First-principles data

## beta-silicon nitride [P6_3/m], hafnium atom occupying a silicon lattice site paired with a carbon atom occupying a silicon lattice site, net spin 1 μB at charge -1 and 0 μB at charge -2
r²SCAN + one-dimensional multiphonon theory with HSE06 coupling results
remark: it has rearranged away from the named sites; one vibration describes it poorly; such values missed their lab check badly, and real capture can be far faster
direct multiphonon electron capture cross-section at 300 K, charge state -1: 2.9e-16 cm²

## α-alumina, iron at an interstitial site, net spin 0 μB at charge +2 and 1 μB at charge +1, in a metastable form at charge +1
DD-r²SCAN + one-dimensional multiphonon theory with HSE06 coupling results
remark: the spin is unsure; a lower electronic state was found; a real capture probably passes through an excited state; from an extrapolated curve; other routes probably dominate; depends on where the coupling is taken; such values missed their lab check badly, and real capture can be far faster
direct multiphonon electron capture cross-section at 300 K, charge state +2: 2.9e-19 cm²

## quartz (silica) [P3_221], native oxygen interstitial paired with a zirconium atom occupying a silicon lattice site, net spin 1 μB at charge -1 and 0 μB at charge -2, in a metastable form at charge -1
HISS + one-dimensional multiphonon theory with HSE06 coupling results
remark: the repulsion is overstated; depends on where the coupling is taken; such values missed their lab check badly, and real capture can be far faster
direct multiphonon electron capture cross-section at 300 K, charge state -1: 5.4e-24 cm²

## 4H-silicon carbide, missing carbon atom paired with a scandium atom occupying a silicon lattice site, on the hexagonal site of C and the quasi-cubic site of Si, net spin 0 μB at charge -1 and 1 μB at charge -2
HSE06 + one-dimensional multiphonon theory results
remark: the spin is unsure; a lower electronic state was found; such values missed their lab check badly, and real capture can be far faster
direct multiphonon electron capture cross-section at 300 K, charge state -1: 4.3e-18 cm²
direct multiphonon electron capture cross-section at 150 K, charge state -1: 1.4e-18 cm²
direct multiphonon electron capture cross-section at 450 K, charge state -1: 6.4e-18 cm²
direct multiphonon electron capture coefficient at 300 K for the defect in charge state -1: 8.4e-11 cm³/s
local Arrhenius activation energy of the electron-capture cross-section σn at about 300 K, trap charge -1 before capture: 0.03 eV